DFT results

With HSE06 hybrid DFT, we obtain for monoclinic Mg₂Cd₂Zn₄Te₃Se₅ in No. 6 an alloy formation enthalpy from the R3m parent compounds MgCdZn₂Te₄ and MgCdZn₂Se₄ of 33.29 meV atom⁻¹.